Simulation summary

Q: What does PET-OMAD-S (machine-learned potential) give for monoclinic As₃SbSeTe₅ [Cm]?
A: The volume is 27.2 Å³/atom.